Simulation summary

Ti substituted at the Mo position in non-crystalline Mo$_{2}$C, mean value over the sites sampled by r2SCAN (remark: a learned potential made the glass) → Bader charge of Ti 1.32 e, Bader volume of Ti 9.5 Å³, magnetic moment of Ti 0 μB, distance from Ti to its nearest atom 2.18 Å
bare Si(100), with buckled dimers (p(2×2)), Ti atom (in C6H18N3Ti; bonded to 3 N, and to Si of the surface) of the adsorbed product of the step Ti(NMe2)4 → Ti(NMe2)3* + NMe2*, coverage 0.85 per nm² by r2SCAN on r2SCAN+rVV10 geometries (remark: the product may have lower forms; less sure, as electrons probably drifted into a level that the hole pulls down) → Bader charge of Ti (with the core hole, counting its charge) 1.43 e, adsorbate's gain of Bader electrons with the core hole (which overstates the charge transfer) 0.71
clean anatase TiO$_{2}$(101), surface Ti atom (bonded to 5 O, and to O of the adsorbate; 0.9 Å below the adsorbate-free surface's top heavy atom; one of 2 alike) beside intact adsorbed acetylacetone (enol), coverage = 0.86/nm2 by r2SCAN on r2SCAN+rVV10 geometries (remark: less sure, as electrons probably drifted into a level that the hole pulls down) → Bader charge of Ti (with the core hole, counting its charge) 2.07 e
HfSiO$_{4}$ (#141), substitutional N on the O site paired with substitutional Ti on the Hf site, charge -1, atom: Ti with 1 N at 1.83 Å and 7 O at 2.08 to 2.49 Å, part of the defect by r2SCAN → Bader charge of Ti (ground state) 2.28 e
an extra Ti atom in amorphous Si4O5N2, charge +3, mean over cells' lowest sites by r2SCAN (remark: a learned potential made the glass) → Bader charge of Ti 1.90 e, net spin moment 1 μB
AlN, substitutional Ga on the Al site paired with substitutional Ti on the Al site, charge +1, atom: Ti with 4 N at 1.92 Å, part of the defect by r2SCAN → Bader charge of Ti (ground state) 2.02 e
metal-insulator-metal stack (amorphous ZrO$_{2}$, TiN(001) electrodes, O excess of 5.2 atoms/nm²), Ti atom (bonded to 5 N at 2.03 to 2.16 Å and 1 O at 2.19 Å; bonded to the added O; 2.1 Å into the electrode from the electrode's outer plane) at O on N's site (4.3 Å into the electrode from the electrode's outer plane) in a stack by r2SCAN (remark: one small model of the interface) → Bader charge of Ti (ground state) 1.92 e
pristine TiN (100) facet, surface Ti atom (bonded to 5 N, and to N of the adsorbate; level with the adsorbate-free surface's top heavy atom; one of 3 alike) beside the adsorbed product of the step Ta(NtBu)(NEt2)3 → Ta(NtBu)(NEt2)2* + NEt2*, coverage = 0.86/nm2 by r2SCAN on r2SCAN+rVV10 geometries (remark: the product may have lower forms) → Bader charge of Ti (ground state) 1.84 e, Bader charge of Ti (with the core hole, counting its charge) 1.46 e, range of the initial-state Ti 2p3/2 shifts over the like atoms (highest less lowest) 0.41 eV
2H-MoS$_{2}$, substitutional C on the S site paired with substitutional Ti on the Mo site, 2H polytype, at the measured lattice, charge 0, atom: Ti with 1 C at 2.05 Å and 5 S at 2.38 to 2.43 Å, part of the defect by r2SCAN → Bader charge of Ti (ground state) 1.64 e
Re (#194), Ti substituting for Re at the I2 intrinsic stacking fault on (0001) by r2SCAN → Bader charge of Ti (on the site nearest the fault plane) 1.42 e, distance from Ti to its nearest atom (on the site nearest the fault plane) 2.763 Å, Bader charge of Ti (far from the fault) 1.42 e, distance from Ti to its nearest atom (far from the fault) 2.776 Å, relaxation volume (far from the fault) 1.8 Å³
4H-SiC (#186), substitutional Ge on the Si site paired with substitutional Ti on the Si site, 4H polytype, charge 0, on the Si site with 4 C at 1.89 to 1.90 Å and the Si site with 4 C at 1.88 to 1.89 Å, atom: Ti with 4 C at 2.00 to 2.01 Å, part of the defect by r2SCAN → Bader charge of Ti (ground state) 1.79 e